Calculated properties

Within rev-vdW-DF2, an ordered monolayer of the amine C4H11N (R-NH2 → RNH2*, R = butyl) on Cu(111) (clean surface) (Γ = 4.55 molecules nm⁻², 1/cell) (remark: this kind of calculation missed its lab check; such tilts were far too large) is found to have an angle between the chain axis and the surface normal of 26 deg.
Within ωB97M-V/C-PCM//B3LYP-D4, the oxidative attack of aqueous HO₂⁻ on the Si–Ge bond of the SiHF₂–GeH₃ cluster model of SiGe (multistep oxidation in 1 M etchant with 3 extra explicit solvent waters) (remark: this method missed its lab check; the change with temperature is unreliable; ωB97M-V's barriers for Ge and SiGe are far above those from measured etch rates) is found to have a log10 of the Eyring rate constant per bond (s⁻¹) at 80 °C and 1 M etchant of 7.1.